[r2SCAN+rVV10 with PBEsol's Born charges and ε∞] rutile TiO2 with 1 Mg for Ti and 1 O vacancy in 8 formula units, lowest arrangement found, (110) film at +2% biaxial strain, space group P1, the ideal rutile cell's axes a ≤ b, single domain at 0 K and fixed strain (remark: this method missed its lab check; for one orientation of the dopants; the cell is polar, so this may be a frozen ferroelectric's response; r2SCAN+rVV10 missed a lab check of how strain shifts anatase's soft mode; undoped rutile TiO2 comes out much too soft): polarization induced by 1 MV/cm (normal to the film, in the softer sense) = 4.34 μC/cm², energy density stored at 1 MV/cm (normal to the film, in the softer sense) = 2.17 J/cm³
[PBEsol + Landauer transport] the Σ57 (227)[1-10] symmetric tilt grain boundary in fcc Ir (remark: the same calculation in r2SCAN missed its lab check; may include another fault beside the boundary): specific resistance = 0.429 fΩ m², mean electron reflection probability = 47.0 %, Landauer conductance per area = 1.095 ×10¹⁵ S/m²
[r2SCAN+rVV10 on rescaled rev-vdW-DF2 geometries] Si-substituted Mo(110) (one host atom replaced in the top layer) (remark: the same calculation in rev-vdW-DF2 missed its lab check on pure metals): substitution energy (Si taken from solid Si, Mo returned to solid Mo) = -1.68 eV, segregation energy (from the like site 4.4 Å deep, negative if this site is favored) = -1.19 eV
[rev-vdW-DF2] Re on W's site in free-standing monolayer 2H-WSe2 (remark: a lower bound, as the guest's own compounds aren't counted; not checked against measurements): formation energy when neutral (W-rich, with Re from hcp Re) = 1.57 eV, formation energy when neutral (Se-rich, with Re from hcp Re) = 0.09 eV